Computed values

With PBE, we obtain for TaNb$_{2}$CN$_{2}$ (No. 156) a unit-cell edge length a of 2.990 angstrom, a c lattice constant of 8.625 angstrom, a ρ of 10.12 g/cm3 and an average distance from each atom to its closest neighbor of 2.232 angstrom.

With PBE, we obtain for PbSi2N4 (Cc) a lowest optical-branch frequency at the BZ center (negative for an imaginary mode) of 76.36 cm^-1.

Calculations on Zr2Fe3Ge (P63/mmc) (spins ferromagnetic) with PBEsol (remark: doubtful: it includes the strain energy of another functional's geometry) yield an E$_{f}$ of -0.5 eV per atom.

Calculations on TiSi (No. 65) with r²SCAN yield a volume per atom of 14 Å3/atom.

With LDA, we obtain for In$_{4}$AlP$_{2}$Sb$_{3}$ (No. 44) (-1% (001) biaxial strain) a ΔE vs. the undeformed cell of 1.435 meV atom⁻¹ and a ⟨σ$_{∥}$⟩ (tension positive) of -0.795 GPa.

Calculations on rock-salt VC (No. 225) with PBE yield a DOS within ~0.2 eV of E$_{F}$ of 0.571 states/eV per atom, a mean magnitude of the group velocity on the Fermi surface of 4.620 10⁵ m/s, an intraband plasma frequency ω$_{p}$ (isotropic average) of 6.083 eV and a mean ρ$_{0}$ × λ over crystal directions of 6.420 10⁻¹⁶ Ω m².

Calculations on Al$_{3}$GaN$_{4}$ (No. 156) (shear strain of +1.5% between the [1$\bar{1}$00] and [0001] directions) with PET-MAD-S 1.6+D3(BJ) (machine-learned potential) yield a ΔE vs. the undeformed cell of 0.855 meV atom⁻¹ and a σ$_{shear}$ of 1.693 GPa.

With optB88-vdW, we obtain for WSeTe (No. 6) (-1% (001) biaxial strain) a volume per atom of 24 Å3/atom.